r2SCAN meta-GGA run on Ca3Pt2Au (space group Cmmm), (100) surface, 7.4 Å film finished: mean distance to the nearest neighbour = 2.958 Å, distance between the film's outermost nuclei = 5.269 Å, shortest distance between two atoms = 2.897 Å
rMS-RPBEl run on V₅W₃ (space group Cmmm, #65) finished: density of states within about 0.4 eV of the Fermi level = 1.137 states/eV per atom
HSE06 hybrid DFT run on Zn2Sn2PAs3 (space group C2), Cd substituting for Zn, 1 in 12 finished: calculated widest gap near the Fermi level = 0.864 eV, calculated gap between filled and empty levels = 0.864 eV
r2SCAN meta-GGA run on In₂SbBi (space group I4̄2d, #122), point defect Vac_Bi⁰, 32 atoms per supercell, pure elements as reference (remark: doubtful) finished: defect formation energy = 2.39 eV
r2SCAN meta-GGA run on Y₆SbTe₃S₂ (space group C2/m, #12), point defect Vac_Te⁰ (site 1 of 2), 36 atoms per supercell, pure elements as reference finished: defect formation energy = 3.89 eV
r2SCAN meta-GGA run on (100) RbNa₂SbO₄ surface (space group I4̄2m, #121), d_slab = 8.9 Å finished: electron affinity = 3.42 eV
vdW-DF3-opt1 run on SnTe₂ (space group P6₃mc, #186), point defect Al_Sn, 1 of 8 replaced finished: density of states within about 0.4 eV of the Fermi level = 0.564 states/eV per atom
PET-OMat-S (machine-learned potential) run on FePd₅ (space group Cmmm, #65) finished: energy of formation = -0.10 eV/atom
r2SCAN meta-GGA run on (010) RuIrO₄ surface (space group Cmmm, #65), d_slab = 12.6 Å finished: mean distance to the nearest neighbour = 1.946 Å, distance between the film's outermost nuclei = 12.03 Å, shortest distance between two atoms = 1.881 Å
DFT-LDA run on ordered W₀.₈Mo₀.₂ (space group I4/m, #87) finished: density of states within about 0.4 eV of the Fermi level = 0.551 states/eV per atom
r2SCAN meta-GGA run on Ir₃Zn (space group I4/mmm, #139), point defect Cd_Zn, 1 of 8 replaced finished: lattice constant a = 3.854 Å, lattice constant c = 7.610 Å, mean distance from the doped site to its 12 nearest neighbours = 2.754 Å, change in volume per atom = 1.103 %
HSE06 hybrid DFT run on (110) Sc₄WRu₅ surface (space group P4/mmm, #123), d_slab = 8.9 Å (remark: doubtful: it includes the strain energy of another functional's geometry) finished: surface energy = 2.24 J/m2
r2SCAN meta-GGA run on (010) YHOS surface (space group P2₁/m, #11), d_slab = 9.7 Å finished: ionization energy = 5.10 eV
r2SCAN meta-GGA run on La2Pd4AuAl3 (space group P-4m2), neutral Al-on-La antisite, 40-atom cell finished: mean outward shift of the defect site's first shell of neighbours = -0.070 Å, largest shift of a host atom = 0.318 Å
DFT (PBEsol) run on Rb4K2Fe2O5 (space group Cm) finished: largest spin moment on one atom = 2.973 μB
EAM (force field) run on CoPtCu4Al (space group Pm) finished: transverse speed of sound in a polycrystal = 1.888 km/s, elastic Debye temperature = 271.6 K
HSE06 hybrid DFT run on ordered ZnAs₁.₂₅P₀.₇₅ (space group P1, #1) finished: mean electron mass = 0.47 m_e
rVV10 run on alpha-MoO₃, point defect Gd_Mo, 25% Gd doping finished: calculated widest gap near the Fermi level = 0.688 eV, calculated gap between filled and empty levels = 0.688 eV; vs expt.: undoped MoO3 (α, orthorhombic, Pnma): optical gap = 3.1 eV (powder, 298 K, approximate, UV-Vis diffuse reflectance)
r2SCAN meta-GGA run on (001) RuPt₂ surface (space group I4/mmm, #139), d_slab = 11.7 Å finished: surface energy = 1.78 J/m2
HSE06 hybrid DFT run on Cu2PS4 (space group I-42m), Se substituting for P, 1 in 8 (remark: doubtful: it relaxed to a cell whose proportions differ from the given one's by over 8%) finished: density of states within about 0.4 eV of the Fermi level = 0.510 states/eV per atom
DFT (PBEsol) run on Ti₄Mo₃ (space group R3̄m, #166) finished: volume = 15.6 Å³/atom
HSE06 hybrid DFT run on Na₄TiO₄ (space group P1̄, #2), point defect Oᵢ⁰, 36 atoms per supercell, pure elements as reference (remark: doubtful: it includes the strain energy of another functional's geometry) finished: defect formation energy = 0.31 eV
r2SCAN meta-GGA run on Fe3AlGe, (10-11) film, about 8 Å thick (on the ordered crystal's own axes), with In for the outermost Al (remark: doubtful) finished: work function = 4.66 eV
HSE06 hybrid DFT run on TiMo₃Se₈ (space group Pmm2, #25), point defect Sb_Se (site 3 of 4), 1 of 16 replaced finished: density of states within about 0.4 eV of the Fermi level = 0.357 states/eV per atom